Calculated properties

pristine copper (111) substrate, surface Cu atom (bonded to 9 Cu, and to As of the adsorbate; 0.1 Å above the adsorbate-free surface's top heavy atom) beside intact adsorbed AsMe3, coverage 1.14 per nm² by r2SCAN+rVV10 -> length of the shortest copper–copper bond 2.54 Å, longest Cu–Cu bond length 2.56 Å, surface–adsorbate Cu–As bond length 2.33 Å